DFT results

Compound & Symmetry & Case & Theory & Remark & top zone-centre optical mode [cm⁻¹] \\
\hline
Au2CdI4 & P-42m & fixed Ag2CdI4 cell & hybrid DFT (HSE06) & without LO-TO splitting & 133 \\